Computed values

According to MACE-MPA-0 (machine-learned potential), Li2SO3 in Cc, no. 9 (remark: without LO-TO splitting) has an ω_max(Γ) of 898 cm^-1. At the SevenNet-l3i5 (machine-learned potential) level, W3V2Hf in Cmmm, no. 65 (remark: without LO-TO splitting) shows an ω_max(Γ) of 291 cm^-1.